Simulation summary

With GGA-PBEsol, we obtain for Ga diffusion along the Σ5 (310)[001] symmetric tilt grain boundary in fcc Rh (remark: the same calculation in r2SCAN missed its lab check) an energy penalty for substitutional occupancy by Ga relative to its most stable state there of 0.00 eV, a relative energy of the substitutional Ga–vacancy pair on Rh sites, referenced to the most stable Ga state there of 1.33 eV and a ΔE of the Ga interstitial or interstitialcy vs. the most stable Ga configuration there of 0.63 eV.